Computed values

Compound & Symmetry & System & Functional & Remark & Result \\
\hline
ordered GeSe0.5S0.5 & Pmn21, no. 31 & - & r2SCAN+rVV10 & - & enthalpy of formation -0.24 eV/atom \\
CuHg2GaTe4 & Pmn21, no. 31 & - & r2SCAN+rVV10 & - & calculated density 7.09 g/cm3; energy above the lowest-energy combination of other phases 15 meV/atom; crystal binding energy relative to isolated atoms 2.56 eV/atom \\
Bi12GeO20 & I-4 & wavelength: 248, thickness: 2000, diameter: 50, bias: 3, gap: HSE06, bands: semilocal, permittivity: 40 & a photodiode's simulation (drift-diffusion from r2SCAN and HSE06, with an input set by hand) & with an input set by hand; without piezoelectric scattering & photodiode 3 dB bandwidth 0.14 GHz; bandwidth-efficiency product 0.14 GHz; photocurrent density at saturation 32.5 A/cm² \\
Tm2NiGe6 & Cmce & - & r²SCAN & - & rms electron velocity at the Fermi level 4.24 10⁵ m/s; intermediate plasma frequency ωp normalized to the smallest ωp 1.7 \\
ThP & Fm-3m, no. 225 & spin-orbit: if heavy & the Boltzmann equation for a metal (r2SCAN, scaled by Ziman's formula, with PBEsol's spin-orbit correction) & - & ρph(77 K) from Ziman's formula (r2SCAN, with any SOC correction) 2.44 μΩ·cm \\
CsBaSb & Pnma, no. 62 & - & r²SCAN & - & shear modulus μ 8 GPa; elastic modulus (E) 21 GPa \\
WB6O12 & R-3, no. 148 & - & r²SCAN & - & calculated density 3.62 g/cm3; energy above the lowest-energy combination of other phases 51 meV/atom; crystal binding energy relative to isolated atoms 6.61 eV/atom \\
Ir2MnSi & I4/mmm & - & r²SCAN & - & calculated density 14.48 g/cm3; energy above the lowest-energy combination of other phases 81 meV/atom; DOS at EF 0.28 per eV per atom \\
RbIrNbO6 & P2, no. 3 & (101) facet & r²SCAN & may be polar & γ_surf 0.72 J/m2 \\
Au5InSi & P4/mmm, no. 123 & - & r²SCAN & - & computed electronic band gap 0.00 eV \\
CsLiV2Si4O12 & C2/m, no. 12 & - & r2SCAN+U & - & calculated density 3.60 g/cm3; energy above the lowest-energy combination of other phases -6 meV/atom \\
WAlB MAB phase & - & - & r2SCAN+rVV10 & - & shear modulus μ 163 GPa; elastic modulus (E) 401 GPa \\